We ran r2SCAN on an In atom (neighbours O at 2.09, 2.10, 2.12, 2.14 and 2.18 Å; nearest metal Zn at 2.94 Å; 5.31 Å from the defect) at an O vacancy holding one H (charge 0; as H on metal; the missing O was bonded to 3 In and 1 Zn; nearest metals In at 1.8 Å, Zn at 2.2 Å, In at 2.5 Å, In at 2.7 Å and In at 2.8 Å) in low-density amorphous InGaZnO4 (5.53 g/cm³) (remark: not checked against measurements; a learned potential made the glass; it may ionize in a larger cell; this method's Ga and In couplings were 30 to 70% too small in two measured radicals; the isotropic part lacks core polarization; this form is never the stable one in HSE06) and found that its ¹¹⁵In hyperfine tensor average (Axx + Ayy + Azz)/3 is 154 MHz, its ¹¹⁵In hyperfine interaction along the principal axis of weakest coupling is 150 MHz, its second-strongest principal hyperfine coupling to the indium-115 nucleus is 150 MHz and its strongest principal hyperfine coupling to the indium-115 nucleus is 163 MHz. When an In atom (neighbours O at 2.03, 2.13, 2.22, 2.23, 2.28 and 2.31 Å; nearest metal Zn at 3.14 Å; 4.95 Å from the defect) at an O vacancy holding one H (charge 0; as H on metal; the missing O was bonded to 3 In and 1 Zn; nearest metals Zn at 1.9 Å, In at 2.2 Å, In at 2.8 Å, In at 3.4 Å and Zn at 3.8 Å) in amorphous In-Ga-Zn oxide (In:Ga:Zn = 1:1:2) is calculated with HSE06 on r2SCAN geometries (remark: not checked against measurements; a learned potential made the glass; this method's Ga and In couplings were 30 to 70% too small in two measured radicals; the isotropic part lacks core polarization; this form is never the stable one in HSE06), the ¹¹⁵In hyperfine tensor average (Axx + Ayy + Azz)/3 is 38.6 MHz, the ¹¹⁵In hyperfine interaction along the principal axis of weakest coupling is 36.8 MHz, the second-strongest principal hyperfine coupling to the indium-115 nucleus is 37.1 MHz and the strongest principal hyperfine coupling to the indium-115 nucleus is 41.9 MHz. We ran LAK on r2SCAN geometries on an In atom (neighbours O at 2.00, 2.09, 2.10 and 2.11 Å; nearest metal Zn at 3.15 Å; 2.5 Å from the defect) at an O vacancy (charge +1; the missing O was bonded to 1 In, 1 Ga and 2 Zn; nearest metals Ga at 1.8 Å, Zn at 2.2 Å, In at 2.5 Å, Zn at 2.6 Å and Zn at 3.2 Å) in amorphous In-Ga-Zn-O (In:Ga:Zn = 1:1:4) (remark: not checked against measurements; a learned potential made the glass; the isotropic part lacks core polarization; this form is never the stable one in HSE06) and found that its ¹¹⁵In hyperfine tensor average (Axx + Ayy + Azz)/3 is 16.5 MHz, its ¹¹⁵In hyperfine interaction along the principal axis of weakest coupling is 12.7 MHz, its second-strongest principal hyperfine coupling to the indium-115 nucleus is 14.0 MHz and its strongest principal hyperfine coupling to the indium-115 nucleus is 22.8 MHz. When an In atom (neighbours O at 2.11, 2.17 and 2.23 Å; H at 2.11 Å; nearest metal Ga at 3.19 Å; 2.07 Å from the defect) with the most spin in its sphere at an O vacancy holding one H (charge 0; as H on metal; the missing O was bonded to 1 In and 3 Ga; nearest metals Ga at 2.1 Å, In at 2.1 Å, Ga at 2.3 Å, Ga at 2.4 Å and Ga at 3.3 Å) in amorphous indium-gallium oxide (1:2 In:Ga) is calculated with HSE06 on r2SCAN geometries (remark: not checked against measurements; a learned potential made the glass; this method's Ga and In couplings were 30 to 70% too small in two measured radicals; the isotropic part lacks core polarization; this form is never the stable one in HSE06), the ¹¹⁵In hyperfine tensor average (Axx + Ayy + Azz)/3 is 7052 MHz, the ¹¹⁵In hyperfine interaction along the principal axis of weakest coupling is 6971 MHz, the second-strongest principal hyperfine coupling to the indium-115 nucleus is 6972 MHz and the strongest principal hyperfine coupling to the indium-115 nucleus is 7214 MHz.